vacancy-ordered double perovskite rubidium hexachlorozirconate was studied in GGA-PBEsol, where its calculated band gap equals 3.53 eV. As measured, Ga2O3 (C2/m) has a formation enthalpy of -259.9 kcal/mol (298 K). Within revPBE, corundum-type gallium(III) oxide (remark: doubtful: it includes the strain energy of another functional's geometry) is found to have a formation energy of -1.61 eV/atom.